{"formula": "MoBr4* → MoBr3* + Br* on Mo(110) precovered with 7.1 CH3/nm²", "case": "simulation cell of 1.12 nm² in the surface plane", "xc": "harmonic transition-state theory on rev-vdW-DF2", "remark": "this method missed its lab check on clean surfaces' barriers; may be too fast, as any rise to the separated fragments isn't counted", "log10(kf/s⁻¹) at 200 °C": 8.9, "log10(kf/s⁻¹) at 300 °C": 9.6, "log10(kf/s⁻¹) at 400 °C": 10.1, "log10 of the reactive sticking coefficient at 300 °C, neglecting site blocking by the layer": 0.0}
{"formula": "reaction IrCp(CO)2* → Ir(CO)2* + (Cp)* on Ir(211) precovered with 7.7 NH per nm²", "case": "simulation cell of 1.82 nm² in the surface plane", "xc": "harmonic transition-state theory on rev-vdW-DF2", "remark": "this method missed its lab check on clean surfaces' barriers; the barrier may be too high, as the path starts above the reactants' lowest state; may be too fast, as any rise to the separated fragments isn't counted", "log10(kf/s⁻¹) at 200 °C": 8.5, "log10(kf/s⁻¹) at 300 °C": 9.4, "log10(kf/s⁻¹) at 400 °C": 10.0, "log10 of the reactive sticking coefficient at 300 °C, neglecting site blocking by the layer": 0.0}
{"formula": "the reaction Al(CH3)2Cl* → Al(CH3)Cl* + CH3* on Al-terminated RuAl(100) precovered with 13.0 F per nm²", "case": "1.07 nm² cell", "xc": "harmonic transition-state theory on RPBE//rev-vdW-DF2", "remark": "the surface itself rearranges; the layer rearranges into a higher form than its reference, and a lower one may exist; an adsorbed state may be short-lived; the barrier may be too high, as the path starts above the reactants' lowest state; may be too fast, as any rise to the separated fragments isn't counted", "log10(kf/s⁻¹) at 200 °C": 3.1, "log10(kf/s⁻¹) at 300 °C": 4.6, "log10(kf/s⁻¹) at 400 °C": 5.7}
{"formula": "reaction HfHCpCl* → HfHCl* + (Cp)* on Hf/N-terminated HfN(100)", "xc": "harmonic transition-state theory on rev-vdW-DF2", "remark": "this method missed its lab check on barriers; close to its periodic image, so may depend on the cell's size; a much lower path may exist; DFT didn't follow the whole path", "log10(kf/s⁻¹) at 200 °C": -3.0, "log10(kf/s⁻¹) at 300 °C": -0.2, "log10(kf/s⁻¹) at 400 °C": 1.8, "log10 of the reverse rate constant in s⁻¹ at 300 °C, per site at unit coverages": 6.5}
{"formula": "the reaction CHCCHCCO* → CHCCHC* + CO* on Rh(100)", "xc": "harmonic transition-state theory on r2SCAN+rVV10//rev-vdW-DF2", "remark": "the same calculation in rev-vdW-DF2 missed its lab check on barriers", "log10(kf/s⁻¹) at 200 °C": 8.0, "log10(kf/s⁻¹) at 300 °C": 8.9, "log10(kf/s⁻¹) at 400 °C": 9.5, "log10 of the reverse rate constant in s⁻¹ at 300 °C, per site at unit coverages": 0.1, "log10 of the reactive sticking probability at 300 °C": 0.0}
{"formula": "*CH3CCH → *CH2CCH + *H on Ni2Al3(10-11) (Al-terminated)", "xc": "harmonic transition-state theory on RPBE//rev-vdW-DF2", "log10(kf/s⁻¹) at 200 °C": 1.2, "log10(kf/s⁻¹) at 300 °C": 3.2, "log10(kf/s⁻¹) at 400 °C": 4.6, "log10 of the reverse rate constant in s⁻¹ at 300 °C, per site at unit coverages": 2.0, "log10 of the reactive sticking probability at 300 °C": 0.0}
{"formula": "adsorbed Ru(acac)2(CO)2 → adsorbed Ru(CH3C(O)CHC(CH2)O)(acac)(CO)2 + adsorbed H on Ru(0001) pre-covered by NH at 3.8 nm⁻²", "case": "1.59 nm² cell, acac: acetylacetonate", "xc": "harmonic transition-state theory on rev-vdW-DF2", "remark": "this method missed its lab check on clean surfaces' barriers; may be too fast, as any rise to the separated fragments isn't counted", "log10(kf/s⁻¹) at 200 °C": 13.0, "log10(kf/s⁻¹) at 300 °C": 13.1, "log10(kf/s⁻¹) at 400 °C": 13.1}
{"formula": "reaction Al(CH3CH(CH2)CH3)* → Al* + CH3CH(CH2)CH3* on Al/Cu-terminated η2-CuAl(001) (axes b < c < a)", "xc": "harmonic transition-state theory on optB88-vdW//rev-vdW-DF2", "remark": "the same calculation in rev-vdW-DF2 missed its lab check on barriers; the barrier may be too low, as DFT didn't follow the whole path", "log10(kf/s⁻¹) at 200 °C": 7.7, "log10(kf/s⁻¹) at 300 °C": 8.5, "log10(kf/s⁻¹) at 400 °C": 9.1, "log10 of the reverse rate constant in s⁻¹ at 300 °C, per site at unit coverages": 6.2}
{"formula": "the reaction Ni(acac)2* → Ni(CH3C(O)CC(CH3)O)(acac)* + H* on Al/Ni-terminated NiAl(110) precovered with 1.2 acac per nm²", "case": "1.64 nm² cell, acac: acetylacetonate", "xc": "harmonic transition-state theory on RPBE//rev-vdW-DF2", "remark": "the barrier may be far too high, as the path may not begin at the reactant's lowest pose; may be too fast, as any rise to the separated fragments isn't counted; the reactant is unbound in this method, so this means little", "log10(kf/s⁻¹) at 200 °C": -1.4, "log10(kf/s⁻¹) at 300 °C": 1.0, "log10(kf/s⁻¹) at 400 °C": 2.7}
{"formula": "Ti(CH3)Cl3* + SiI3* -> Ti(CH3)Cl2* + SiClI3* on Si/Ti-terminated Ti5Si3 (0001)", "xc": "harmonic transition-state theory on rev-vdW-DF2", "remark": "this method missed its lab check on barriers; the program warned about an electronic state; only an estimate, as no saddle converged", "base-10 logarithm of the per-site forward rate constant in s⁻¹ at 200 °C and unit coverages": -5.2, "base-10 logarithm of the per-site forward rate constant in s⁻¹ at 300 °C and unit coverages": -2.0, "base-10 logarithm of the per-site forward rate constant in s⁻¹ at 400 °C and unit coverages": 0.2}
{"formula": "SiH4* + Cl* → SiH3* + HCl* step on Si-terminated NbSi2(10-12) bearing a Cl precoverage of 9.1 atoms per nm²", "case": "simulation cell of 1.53 nm² in the surface plane", "xc": "harmonic transition-state theory on optB88-vdW//rev-vdW-DF2", "remark": "the same calculation in rev-vdW-DF2 missed its lab check on clean surfaces' barriers; the surface itself rearranges; an adsorbed state may be short-lived; the layer rearranges into a higher form than its reference, and a lower one may exist; the layer has a lower arrangement that the search missed; the barrier may be too high, as the path starts above the reactants' lowest state; the search may have missed a lower arrangement of the layer; may include a further rebuilding of the surface", "base-10 logarithm of the per-site forward rate constant in s⁻¹ at 200 °C and unit coverages": -21.2, "base-10 logarithm of the per-site forward rate constant in s⁻¹ at 300 °C and unit coverages": -15.7, "base-10 logarithm of the per-site forward rate constant in s⁻¹ at 400 °C and unit coverages": -11.7}
{"formula": "AlHI2* → AlHI* + I* on the Al-terminated D0₂₃ ZrAl3(110) surface", "xc": "harmonic transition-state theory on r2SCAN+rVV10//rev-vdW-DF2", "remark": "the same calculation in rev-vdW-DF2 missed its lab check on barriers", "log10(kf/s⁻¹) at 200 °C": 10.4, "log10(kf/s⁻¹) at 300 °C": 10.7, "log10(kf/s⁻¹) at 400 °C": 10.9, "log10 of the reverse rate constant in s⁻¹ at 300 °C, per site at unit coverages": 11.8, "log10 of the reactive sticking probability at 300 °C": 0.0}
{"formula": "reaction TiBr* + H* → Ti* + HBr* on Si/Ti-terminated C54-TiSi2(131) (axes a < b < c)", "xc": "harmonic transition-state theory on RPBE//rev-vdW-DF2", "remark": "no saddle, and the path may rise further", "base-10 logarithm of the per-site forward rate constant in s⁻¹ at 200 °C and unit coverages": -9.8, "base-10 logarithm of the per-site forward rate constant in s⁻¹ at 300 °C and unit coverages": -5.6, "base-10 logarithm of the per-site forward rate constant in s⁻¹ at 400 °C and unit coverages": -2.6}
{"formula": "surface reaction SiHCl3(ads) → SiCl3(ads) + H(ads) on Co/Si-terminated CoSi(100) with 13.7 Si adatoms per nm²", "case": "simulation cell of 1.17 nm² in the surface plane", "xc": "harmonic transition-state theory on optB88-vdW//rev-vdW-DF2", "remark": "the same calculation in rev-vdW-DF2 missed its lab check on clean surfaces' barriers; may be too fast, as any rise to the separated fragments isn't counted", "log10(kf/s⁻¹) at 200 °C": 5.5, "log10(kf/s⁻¹) at 300 °C": 6.7, "log10(kf/s⁻¹) at 400 °C": 7.6, "log10 of the reactive sticking probability at 300 °C": -4.7}
{"formula": "CNH2* → NH2* + C* on Al/Cu-terminated θ-CuAl2(101)", "xc": "harmonic transition-state theory on RPBE//rev-vdW-DF2", "log10(kf/s⁻¹) at 200 °C": 6.8, "log10(kf/s⁻¹) at 300 °C": 8.0, "log10(kf/s⁻¹) at 400 °C": 8.9}
{"formula": "the reaction CH2CHCH2* → CH2CCH2* + H* on Si-terminated NiSi2(111) precovered with 5.2 CH3 per nm²", "case": "1.15 nm² cell", "xc": "harmonic transition-state theory on r2SCAN+rVV10//rev-vdW-DF2", "remark": "the same calculation in rev-vdW-DF2 missed its lab check on clean surfaces' barriers", "log10(kf/s⁻¹) at 200 °C": 1.2, "log10(kf/s⁻¹) at 300 °C": 3.1, "log10(kf/s⁻¹) at 400 °C": 4.4, "log10 of the reverse rate constant in s⁻¹ at 300 °C, per site at unit coverages": 3.9}